DFT results

Compound; Case; Method; Shortest distance from the molecule's C to the surface's Cu [Å]; Shortest distance from the molecule's Mo to the surface's Cu [Å]; Elongation of the molecule's most stretched Mo-C bond on adsorption [%]; Net Bader charge of the adsorbed molecule [e]
bare Cu(111) slab; Mo(CO)6 adsorbed, 0.88 nm² periodic slab model; r2SCAN+rVV10; 1.96; 2.84; 9; -0.49